formula  space group  system  theory  remark  result
Eu2PdCuP2  P-6m2  -  r2SCAN  without LO-TO splitting  top zone-centre optical mode 320 cm⁻¹
HgInI  F-43m, no. 216  -  LDA  -  ΔH_f -0.31 eV atom⁻¹
L12 Pt3Al  -  -  HSE06  without LO-TO splitting  top zone-centre optical mode 217 cm⁻¹
NbMoPd  P4/nmm, no. 129  +1% biaxial strain parallel to (001)  CHGNet 0.3.0 (machine-learned potential)  -  wavenumber of the lowest-lying optical phonon at the Brillouin zone centre (negative if imaginary) 58.49 cm⁻¹
rhombohedral barium titanate  R3m, no. 160  +0.8% biaxial strain parallel to (0001)  r2SCAN  -  (0001) out-of-plane strain -0.196 %
ScPt2Zn3  P6/mmm, no. 191  +0.5% biaxial strain parallel to (0001)  N12  -  mean atomic volume 16.1 Å³/atom
BaZnGa2Al  I-4m2  -  optPBE-vdW  -  average DOS within approximately ±0.2 eV of the Fermi level 0.362 states/eV per atom
ScIr2In  Fm-3m, no. 225  -  TPSS  -  mean atomic volume 16.6 Å³/atom
Ir4PdAuZn6  I4/mmm, no. 139  -  r2SCAN  -  average DOS within approximately ±0.4 eV of the Fermi level 0.429 states/eV per atom; ω_max(Γ) of the simulation cell 236.2 cm⁻¹
Co5Al4Ge  P4/mmm, no. 123  -  r2SCAN  without LO-TO splitting  top zone-centre optical mode 383 cm⁻¹
TiPtNiZn  I-4m2, no. 119  -1.5% uniaxial deformation along [100]  r2SCAN  doubtful: the average over energy may be far from the value at the Fermi level itself, and can even change the other way  average DOS within approximately ±0.2 eV of the Fermi level 0.452 states/eV per atom
MgLaCuP2  P3m1, no. 156  -  HSEsol  -  calculated smallest direct gap 1.782 eV